DFT results

1. amorphous InGaZnO4 quenched at 3 K/ps, O atom (neighbours Ga at 1.83 Å (which has 4 O), Zn at 1.98 Å (5 O), Zn at 2.02 Å (4 O), In at 2.24 Å (6 O); 2.24 Å from the defect) at an O vacancy (charge +2; the missing O was bonded to 2 Ga and 2 Zn; nearest metals Ga at 2.1 Å, Zn at 2.2 Å, Zn at 2.3 Å, Ga at 2.4 Å and In at 3.4 Å), broadening = 1 eV, energy calibrated to expt. ZnO peak: r2SCAN with a full core hole (remark: such values missed their lab check; a learned potential made the glass) onset of the O K-edge absorption (where the cross-section reaches 0.25 Mb) 532.02 eV, centroid of the O K-edge absorption (over 528 to 548 eV) 539.12 eV, peak energy of the O K-edge absorption (1st of 4 peaks) 534.7 eV, peak energy of the O K-edge absorption (2nd of 4 peaks) 536.3 eV, peak energy of the O K-edge absorption (3rd of 4 peaks) 537.9 eV, peak energy of the O K-edge absorption (4th of 4 peaks) 540.6 eV